According to r²SCAN+U, FeMgMo2O8 [No. 15] has a net magnetization of 0.00 μB/atom.
At the r²SCAN+U level, CrLuO7V [No. 146] shows a net magnetization of 0.00 μB/atom.
At the r²SCAN+U level, Ni3O8Pb2 [No. 12] shows a net magnetization of 0.00 μB/atom.
According to r2SCAN, K3O4Ru [No. 2] has a net magnetization of 0.00 μB/atom.
According to r2SCAN, Ag2Cu2K3O8 [No. 2] has a net magnetization of 0.07 μB/atom.
According to HSEsol, K4P2Zn [No. 166] has a net magnetization of 0.00 μB/atom.
According to r²SCAN+rVV10, AuLiPdZn [No. 139] has a net magnetization of 0.00 μB/atom.
According to r²SCAN+rVV10, Cs5Nb2S4Cl9 [Immm] has a net magnetization of 0.00 μB/atom.
At the r²SCAN+rVV10 level, BaCuLuTe3 [No. 63] shows a net magnetization of 0.00 μB/atom.
According to r²SCAN+rVV10, Cs2GeHgPo4 [No. 121] has a net magnetization of 0.00 μB/atom.
According to r2SCAN, Mo2O11Pa2 [No. 166] has a net magnetization of 0.00 μB/atom.
At the PBE level, Fe2W [No. 194] shows a net magnetization of 0.38 μB/atom.